Simulation summary

| Crystal | Symmetry | System | Functional | Remark | Result | observed |
|---|---|---|---|---|---|---|
| orthorhombic intermetallic Pt₇Ni₅ | Pmm2 | ε_biax = -1% in the (010) plane | DFT-r2SCAN | doubtful | volume 14 Å³ per atom | - |
| rhombohedral Ga7 N5 P2 | R3m | - | DFT-PBEsol | - | density of states within about 0.4 eV of the Fermi level 0.078 states/eV per atom | - |
| rhombohedral Ge1 Mg1 O3 | R3 | ε_biax = -2.4% in the (0001) plane | DFT-PBEsol | doubtful | hole mass (harmonic mean over directions) 2.134 m_e | - |
| LaRuCrSi2 | I-4m2 | - | DFT-r2SCAN | - | bulk modulus 114 GPa | - |
| Mg2Cd2S2TeSe | Pm | - | DFT-PBEsol | - | median energy of the optical transitions 5.260 eV | - |
| monoclinic As1 Bi1 Se3 | P2₁/m | - | GW (G₀W₀@r2SCAN) | - | calculated smallest direct gap 1.142 eV | - |
| KNbO3 | Pm-3m | at 8 GPa | DFT-HSE06 | - | lattice constant a 3.933 Å; density 4.913 g/cm³; mean distance to the nearest neighbour 2.129 Å; shortest distance from K to its first shell of neighbours 2.781 Å; longest distance from K to its first shell of neighbours 2.781 Å; change in volume -3.590 % | KNbO3 (cubic perovskite, Pm-3m) at ambient pressure: density 4.634 g/cm³ (calculated from crystal structure); KNbO3 (perovskite, Pm-3m) at ambient pressure: a = 4.007 Å (single lattice constant given, cubic cell implied) |
| Pt3Tl7 | Im-3m | on the lattice of Pt3In7 | DFT-PBEsol | - | calculated band gap 0.0 eV | - |
| tetragonal intermetallic Ta₄FeCu₃ | P4/mmm | - | DFT-r2SCAN | - | density of states within about 0.2 eV of the Fermi level 1.002 states/eV per atom; shear modulus (Hill average) 48.15 GPa; Young's modulus (Hill average) 133.8 GPa; elastic constant C11 237.8 GPa; elastic constant C12 199.0 GPa; elastic constant C13 170.5 GPa | - |
| Mg2ScTaO6 | R3 | - | RPA@r2SCAN | - | formation energy -3.3 eV per atom | - |
| tetragonal Ni₂N (nickel nitride) | P4₂/mnm | - | DFT-PBEsol | - | density of states within about 0.2 eV of the Fermi level 1.082 states/eV per atom | - |
| trigonal Mg6 S2 Se1 Te3 | P31m | ε_biax = -0.5% in the (0001) plane | r2SCAN0 | - | calculated smallest direct gap 3.437 eV | - |